DFT results

With r2SCAN + T-matrix and Boltzmann transport, we obtain for P on the N site (PN) in beta-silicon nitride (6h N site, charge +1, 1 unpaired electron, no free-carrier scattering, 1e20 defects/cm³) (remark: this method missed its lab check on dopants that give free carriers; leaves out scattering by the defect's spin or reorientation; this method makes the pure crystal's conductivity far too high) a mean phonon-defect scattering rate τ⁻¹ at 2 THz from the mass perturbation V_M alone of 0.051 ns⁻¹, a mean phonon-defect scattering rate τ⁻¹ at 3 THz from the mass perturbation V_M alone of 0.46 ns⁻¹, a mean phonon-defect scattering rate τ⁻¹ at 4 THz from the mass perturbation V_M alone of 1.2 ns⁻¹, a mean phonon-defect scattering rate τ⁻¹ at 6 THz from the mass perturbation V_M alone of 26 ns⁻¹, a mean phonon-defect scattering rate τ⁻¹ at 8 THz from the mass perturbation V_M alone of 36 ns⁻¹ and a mean phonon-defect scattering rate τ⁻¹ at 12 THz from the mass perturbation V_M alone of 28 ns⁻¹.